Within r2SCAN on r2SCAN+rVV10 geometries, a Pca2_1 ZrO$_{2}$ (101) slab in vacuum (8 cation layers) (biaxially strained by +3%, positive and negative faces capped with OH⁻ and H⁺ respectively, 1 of each per 39 Å² cell, polar axis [001]) (remark: not checked against measurements) is found to have a surface formation energy (mean of both faces, relative to the equally strained crystal and free H2O at 0 K) of 1.2 J m⁻², an energy relative to the bulk monoclinic (P21/c) phase without strain and free H2O at 0 K of 463.9 meV per cation, a bulk energy change from the unstrained monoclinic (P21/c) phase to the parent crystal at the slab's strain of 101.1 meV per cation and a total-energy change per pair of compensating surface charges, relative to the bare film, with H$_{2}$O consumed (negative if favored) of -2.317 eV.
a slab model of the tetragonal Hf$_{0.5}$Zr$_{0.5}$O$_{2}$ (112) surface (P42/nmc, free-standing, 8 cation layers) (uncapped, strained +3% along both in-plane axes, Hf and Zr each occupying every other cation plane, face indexed on a 3.6 × 3.6 × 5.2 Å lattice) was studied in LDA on r2SCAN+rVV10 geometries (remark: not checked against measurements; it may have no barrier to the lower form; only metastable), where its surface formation energy (mean of both faces, relative to the equally strained crystal) equals 1.8 J m⁻², its formation energy from unstrained monoclinic (P21/c) bulk equals 694.9 meV per cation and its absolute value of the vacuum-level discontinuity across the film equals 0.00 eV.
Within one-shot HSE06 on r2SCAN+rVV10 orbitals and geometries, a slab model of the antipolar orthorhombic Pbca HfO$_{2}$ (001) surface (free-standing, 6 cation layers) (hkl in the 10.0 × 5.2 × 5.0 Å cell setting, 5 H$_{2}$O/52 Å² adsorbed on each face) (remark: the same calculation in r2SCAN+rVV10 missed its lab check) is found to have a surface formation energy (mean of both faces, relative to the crystal and free H2O at 0 K) of -0.1 J m⁻² and a mean H$_{2}$O uptake energy per molecule, relative to the adsorbate-free film (negative if downhill) of -1.235 eV.
Within PBEsol on r2SCAN+rVV10 geometries, a freestanding anatase (I41/amd) TiO$_{2}$ (100) slab with 8 cation layers (before adsorption) (remark: not checked against measurements) is found to have a surface formation energy (mean of both faces) of 0.7 J m⁻² and an absolute value of the vacuum-level discontinuity across the film of 0.00 eV.
Within one-shot HSE06 on r2SCAN+rVV10 orbitals and geometries, an unsupported (210) nanosheet of 16 cation layers taken from cubic rock-salt MgO (Fm-3m) (2×1 supercell, 2 H$_{2}$O adsorbed on each surface per 39 Å² cell) (remark: the same calculation in r2SCAN+rVV10 missed its lab check) is found to have a surface formation energy (mean of both faces, relative to the crystal and free H2O at 0 K) of 0.3 J m⁻² and a mean H$_{2}$O uptake energy per molecule, relative to the adsorbate-free film (negative if downhill) of -1.796 eV.
the Rh$_{2}$Si (102) surface in Pnma, orthorhombic (outer planes as cut: Rh/Rh/Rh/Si at depths of 0.0/0.4/0.9/1.1 Å, axes: 5.5 × 3.9 × 7.4 Å) was studied in r2SCAN+rVV10//rev-vdW-DF2 (remark: not checked against measurements), where its surface formation energy (at mid-range chemical potentials) equals 2.5 J m⁻².
Within DFT-PBEsol, the Ru (01$\bar{1}$6) surface in P6$_{3}$/mmc, hexagonal (vicinal to (0001), no surface reconstruction) (remark: not checked against measurements) is found to have a surface formation energy of 3.4 J m⁻².